Simulation summary

formula, symmetry, system, theory, remark, result
tetragonal La2NiSiO6, P4/mmm, at 9 GPa, GGA-PBEsol, not the ground state, lattice constant a 3.691 Å; lattice constant c 7.586 Å; density 7.402 g/cm³; mean distance to the nearest neighbour 1.946 Å; shortest distance from Ni to its first shell of neighbours 1.845 Å; longest distance from Ni to its first shell of neighbours 1.845 Å
hexagonal K5AgSe3, P-62m, -, PBE+D3, doubtful, hole mass (harmonic mean over directions) 4.038 m_e
trigonal ordered Sc0.5Al0.5N, P3m1, -, GGA-PBEsol, -, theoretical smallest direct gap 3.291 eV
ZrS2, -, sheet, LAK, -, electron affinity 5.16 eV